unsupported w-AlN(11-20) film (P6_3mc, 10 cation layers), lateral cell dimensions optimized, as-cut areas used, no adsorbates by one-shot HSE06 on r2SCAN+rVV10 orbitals and geometries (remark: this method missed its lab check; the k-mesh can miss a band edge) -> ionisation energy (from the bulk band edge, mean of both faces) 6.80 eV
the gas-phase dissociative ionization e⁻ + Ni(vtms)(CO)2 → Ni(vtms)(CO) + CO⁺ + 2 e⁻, vtms: vinyltrimethylsilane by r2SCAN-D4//ωB97X-D3(BJ) (remark: not checked against measurements) -> thermochemical threshold energy at 0 K 15.65 eV
organosilicate glass (SiCOH) with one methyl group to each Si (modelled as Si22C22O33H66), reaction Si-O + NH3 → Si-NH2 + H-O of one molecule with one Si-O bond, at one 1.63 Å bond picked as typical, with the attacked Si bonded to 3 O and 1 C, and the leaving O to 2 Si at an angle of 133° to the bond by PBE0-D3(BJ) on r2SCAN+rVV10 geometries (remark: not checked against measurements; the glass is a bond-switching model) -> energy of the molecule beside the bond before it reacts (relative to the free gas and the empty glass) -0.11 eV
sinoite (Si2N2O), Ti_Si defect, charge -1, spin 1/2, about C1 symmetry, nucleus: Si with 1 O at 1.64 Å and 3 N at 1.67 to 1.74 Å, 3.09 Å from the atom with the most spin by HSE06 (remark: the isotropic part lacks core polarization) -> isotropic ²⁹Si hyperfine coupling a -33.3 MHz, axial ²⁹Si hyperfine coupling b (A∥ = a + 2b) -1.68 MHz
fluorinated β-Ga2O3(010) with 11.6×10¹⁴ F/cm², reaction Ga* + 3 F* + N2H4(g) → Ga vacancy + GaF3(N2H4)(g) at a top Ga atom (originally bonded to 3 F and 2 O), 1.37 nm² surface cell by ωB97M-V//r2SCAN+rVV10 (remark: not checked against measurements; the surface is metastable, as it has a lower form) -> overall reaction energy per atom removed 3.20 eV
gaseous RhF, name: rhodium monofluoride by CCSD(T)//ωB97X-D3(BJ) (remark: not checked against measurements) -> vertical ionization energy 9.23 eV, adiabatic ionization energy 9.11 eV, vertical electron affinity 1.24 eV
Si dangling bond with three Si back-bonds in the near-interface region of Si(001) covered by HfO2, 0.7 Å into the Si from interface 2, the lower (001) face of Si against HfO2, total charge 0, reaction: Si• + H2O → Si-OH + H by r2SCAN (remark: one path at one site in one model; the released atom ends up bonded, not free; an end point may not be fully relaxed; more than one step, with one saddle converged; not checked against measurements) -> energy of the transition state relative to the neutral dangling bond alone and H2O in the gas -0.45 eV
reaction SiCl3I(a) → SiCl2I(a) + Cl(a) on RhSi(011) in the MnP structure with Si termination (axes b < a < c) by rev-vdW-DF2 (remark: this method missed its lab check; further bonds break past the saddle) -> activation barrier from the adsorbed reactant 0.28 eV, energy of the transition state relative to the gas-phase reactant -0.40 eV
vacant O site in amorphous InGaZnO4, Fermi energy at EC, chemical potential set by ½O2 by r2SCAN (remark: a learned potential made the glass; not checked against measurements) -> standard deviation over sites of the formation energy (charge +2) 0.59 eV
monoclinic ZrO2(-111), hydroxylated (4.5 bridging OH per nm²), MoCl5 adsorbed on a full inhibitor layer of butylphosphonic acid (bound by BuPO3H2 + OH* → PC4H10O3* + H2O; 4.5 per nm²), less one molecule per cell,, 1.33 nm² surface unit cell, gas-phase pressure of 10 Pa by transition-state theory on r2SCAN+rVV10 (remark: not checked against measurements; the reference layer relaxed to a lower form; with estimated vibrations) -> log10 of the equilibrium fractional coverage by the intact molecule, ignoring reactions (400 °C) -8.4
Sb_5 cluster on monolayer MoS2, minimum-energy configuration found, non-reacted with the surface by PBEsol (remark: the same calculation in r2SCAN+rVV10 missed its lab check) -> binding energy per atom against isolated adatoms (positive if bound) 2.06 eV, energy to detach one atom as an isolated adatom 1.44 eV, binding energy per atom against free atoms (positive if bound) 2.54 eV, energy to split into adsorbed clusters of 3 and 2 atoms 2.43 eV
β-Si3N4(0001) with 6.0 NH2 and 6.0 NH per nm², band of the antisymmetric Si-N stretch of NH bonded to two Si (one mode per cell) at the reacting site after the step N-H* + Si(nPr)Cl3 → N-Si(nPr)Cl2* + HCl, 1.5 nm² cell by rev-vdW-DF2 (remark: the product may have lower forms) -> mean length of the stretching bonds 1.709 Å
the reaction Mo(CH2CHCH2)4* → Mo(CH2CHCH2)3* + CH2CHCH2* on Mo(110) by rev-vdW-DF2 (remark: this method missed its lab check) -> activation barrier from the adsorbed reactant 0.66 eV, energy of the transition state relative to the gas-phase reactant -1.75 eV
SiN(C(CH3)(NCH3))(CH3) adsorbed on the Ru(10-15) surface by rev-vdW-DF2 (remark: this method missed its lab check) -> formation energy (against CH4(g), NH3(g), SiH4(g) and H2(g)) 0.06 eV
In-Ga-Zn oxide (amorphous, 2:1:2 metal atomic ratio), O atom (bonded to 2 In, 1 Ga and 1 Zn; 3.49 Å from the defect) at an O vacancy holding two H (charge +2; as one H on metal and a hydroxyl; the missing O was bonded to 3 In and 1 Ga; nearest metals Ga at 1.8 Å, In at 2.3 Å, In at 2.5 Å, In at 2.5 Å and Ga at 3.6 Å) by LAK on r2SCAN geometries (remark: such values missed their lab check; a learned potential made the glass) -> quadrupole coupling C_Q of ¹⁷O 3.78 MHz
rutile-type TiO2(110) slab with 5.2 HBr per nm² adsorbed on its originally bare surface, 1.15 nm² surface cell by r2SCAN+rVV10 (remark: from a provisional projection; sensitive to the slab's thickness) -> mean ICOHP of the intact back bonds to O before the modification (surface Ti bonded to 1 Br of the added atoms) -4.71 eV, mean ICOHP of the intact back bonds to O after the modification (surface Ti bonded to 1 Br of the added atoms) -4.29 eV
gas-phase reaction InH2(NMe2) → InH + HNMe2 by CCSD(T)//PBE0-D3(BJ) (remark: not checked against measurements) -> activation enthalpy at 298 K (one step) 189.9 kJ/mol
carbon-depositing step CCCCC* → CCCC* + C* on aluminum-terminated Al3Ta(110) by rev-vdW-DF2 (remark: this method missed its lab check) -> activation barrier from the adsorbed reactant 1.27 eV
clean (110) surface of tungsten, reaction Mo(PhEt)2 → C16H19Mo* + H* (by C-H scission; Mo(PhEt)2 = bis(ethylbenzene)molybdenum) at a full inhibitor layer of acetic acid (bound by AcOH → C2H3O2* + ½ H2; 7.4 per nm²), less one molecule per cell,, 1.48 nm² supercell by rev-vdW-DF2//r2SCAN+rVV10 (remark: not checked against measurements; an unconfirmed saddle) -> transition-state energy (relative to the separated reactants) 1.72 eV, activation barrier (from the adsorbed state) 2.24 eV, shift of the transition-state energy by the inhibitor (inhibited less uninhibited surface, each at its best site) 4.97 eV
cubic Al (#225), Nb substituting for Al at the unstable stacking fault for 1/6[11-2] slip on (111) by r2SCAN (remark: not checked against measurements; the reference site may not be converged) -> segregation energy (on the site nearest the fault plane, negative if bound) -0.065 eV, change in the fault energy per 1% of sites (estimated for a dilute random solution) -3.0 mJ/m²
O vacancy with added N near the amorphous Al2O3/amorphous InGaZnO4 interface, 1.2 Å into the a-Al2O3 from interface 1 by r2SCAN (remark: one site in one model; one charge is only metastable; the glass itself may hold the carrier; includes a wider rearrangement of the stack; an unsure charge correction; the same calculation in HSE06 missed its lab check) -> transition level above valence band of amorphous InGaZnO4 (+4/+3) 0.26 eV, transition level above valence band of amorphous InGaZnO4 (+4/+2) 0.30 eV
SrTiO3 (perovskite), (001) film at +3% biaxial strain, space group Ima2, pseudocubic axes a ≤ b by LDA (remark: not checked against measurements; omits the quantum motion that keeps real SrTiO3 non-polar) -> mean polar displacement of Ti along a 0.133 Å, mean polar displacement of Ti along b 0.133 Å, mean polar displacement of Ti along c 0.000 Å
hydroxylated monoclinic HfO2(-111), with 2.3 terminal OH and 2.3 bridging OH per nm², reaction O-Hf(NMe2)3* + O3 → O-Hf(NMe2)2(NMeCH2-OOOH)* (oxidant's insertion; following O-H* + Hf(NMe2)4 → O-Hf(NMe2)3* + HNMe2; the grafted Hf is bonded to two O of the surface), 1.31 nm² cell by r2SCAN+rVV10 (remark: an electron probably moves on adsorption; its electronic state is in doubt; the surface has already gained unpaired spins) -> zero-point correction to the adsorption energy before reaction 0.04 eV
aqueous HO2⁻ etch step that breaks the Ga-N bond of the GaN model cluster Ga(OH)2(H2O)-NHGa(OH)2(H2O) but not the etchant's O-O bond, with 3 extra explicit water molecules and 1 M etchant, route where the new group first attaches to the metal by ωB97M-V/SMD//B3LYP-D4 (remark: this method missed its lab check; the metal has fewer neighbors than in many solids, so may react far more easily than its film; the metal may hold too few waters; ωB97M-V's barriers on metals are below measured ones; forms with a further bridge, which can be much lower, were left out) -> gas-phase electronic part of the Gibbs energy barrier at 25 °C 44.1 kJ/mol, continuum solvation part of the Gibbs energy barrier at 25 °C 28.8 kJ/mol, zero-point part of the Gibbs energy barrier at 25 °C -5.1 kJ/mol, thermal enthalpy part of the Gibbs energy barrier at 25 °C -2.1 kJ/mol, entropic (-TΔS) part of the Gibbs energy barrier at 25 °C 5.6 kJ/mol
NH2-terminated α-cristobalite SiO2(101) (4.9 NH2/nm²), band of the N-H stretch of NH2 bonded to Hf and Si (the higher in wavenumber of 2 such; one mode per cell) at the reacting site after the step N-H* + HfCl4 → N-HfCl3* + HCl, cell area 1.6 nm² by HSE06-D3(BJ) (remark: such values missed their lab check in r2SCAN+rVV10; one of several forms of this termination; the product may have lower forms) -> harmonic wavenumber 3561 cm-1
aqueous conversion of [Fe(C2H6O7P2)(H2O)4] (octahedral, quintet, ligand bound by 2 phosphoryl O, protonated at alcohol O and phosphoryl O ×2) to [Fe(C2H6O7P2)(H2O)5] (octahedral, quintet, ligand bound by 1 phosphoryl O, protonated at alcohol O and phosphoryl O ×2), balanced by liquid water; ligand, in any protonation state: 1-hydroxyethane-1,1-diphosphonate by LC-ωPBE-D3(BJ)/SMD//B3LYP-D4 with no outer waters (remark: not checked against measurements) -> standard Gibbs energy change at 25 °C 22.4 kJ/mol
TiN(100) (clean surface), C atom (bonded to 3 H and N; one of 2 alike) of intact adsorbed SiMe3(NMe2), coverage 0.86 × 10¹⁴ cm⁻² by r2SCAN+rVV10 -> shortest bond length C-H 1.09 Å, longest bond length C-H 1.10 Å, bond length C-N 1.48 Å, height above the adsorbate-free surface's top heavy atom 2.8 Å
the gas-phase dissociative ionization e⁻ + WS3 → WS2⁺ + S + 2 e⁻ by r2SCAN-D4//ωB97X-D3(BJ) (remark: not checked against measurements) -> thermochemical threshold energy at 0 K 12.94 eV
Si(100)-(2×1), with one H on each dimer atom, C atom (in C3CoNO4; bonded to O and Co; one of 3 alike) of reacted Co(CO)3(NO) (inserted into a surface Si-Si bond), coverage 0.85 per nm² by r2SCAN ΔSCF on r2SCAN+rVV10 geometries (remark: not checked against measurements; other products may be lower) -> initial-state part of the C 1s shift (relative to C bonded to O and Co in gaseous Co(CO)3(NO)) -0.32 eV
bare Co(0001), reaction CoCp2 → C10H9Co* + H* (by C-H scission; CoCp2 = bis(cyclopentadienyl)cobalt) at a full inhibitor layer of bis(dimethylamino)dimethylsilane (bound by SiMe2(NMe2)2 → SiC6H17N2* + ½ H2; 0.7 per nm²), 1.47 nm² cell by r2SCAN+rVV10 (remark: its electronic state is in doubt) -> Bader charge of the reacting Co atom at the transition state 0.02 e, Bader charge of the reacting C atom at the transition state -0.23 e, Bader charge of the reacting H atom at the transition state -0.04 e
antipolar o-Hf0.5Zr0.5O2 (Pbca) with Ce substituted at 6.25% of the cation sites, in-plane lattice fixed to the polar phase's (111) plane at +3% biaxial strain, most stable orientation of this phase, one Hf15Zr15Ce2O64 special quasirandom structure by r2SCAN+rVV10 (remark: not checked against measurements) -> energy relative to the polar Pca21 film -1.6 meV per formula unit
gas-phase reaction Bi(OEt)3 + NH3 → Bi(NH2)(OEt)2 + EtOH by PBE0-D3(BJ) (remark: not checked against measurements) -> reaction enthalpy at 298 K 32.5 kJ/mol, reaction entropy at 298 K and 1 bar 27 J/(mol K)